formula & symmetry & system & theory & result \\
\hline
K2NiF4-type calcium orthosilicate & I4/mmm, No. 139 & silicon-site vanadium, 1-in-9 replacement & r2SCAN+D3(BJ) & substitution energy 1.08 eV \\
orthorhombic N2OTi2(010) & Cmc21, No. 36 & film thickness 9.0 Å & N12-SX & ionization potential 5.42 eV \\
monoclinic AgInMg2Se4 & Cm, No. 8 & - & HSE06 & lattice parameter a 15.55 Å; length of lattice vector b 4.262 Å; lattice parameter c 7.417 Å; theoretical density 4.466 g/cm3; average nearest-neighbor distance ⟨dNN⟩ 2.569 Å; β angle of the conventional unit cell 117.4 ° \\
tetragonal AuNRhSr2 & P4/mmm, No. 123 & - & LDA & calculated energy gap 0.00 eV \\
monoclinic KO3PdSm(100) & C2/m, No. 12 & film thickness 6.3 Å & HSE12 & maximum spin magnetic moment on a single atom 4.920 μB \\
β-wolfram & - & platinum on a lattice site (12-fold site), 1-in-32 replacement & HLE17 & density of states within about 0.4 eV of the Fermi energy 0.567 states/eV per atom \\
hexagonal BGe3Nb5 & P63/mcm, No. 193 & germanium-site antimony, with 8.33% antimony & PBEsol & density of states within about 0.4 eV of the Fermi energy 0.504 states/eV per atom \\
cubic MgPd2Sb & Fm-3m, No. 225 & - & PBEsol & density of states within about 0.2 eV of the Fermi energy 0.323 states/eV per atom; ⟨vF⟩ 7.891 10⁵ m/s \\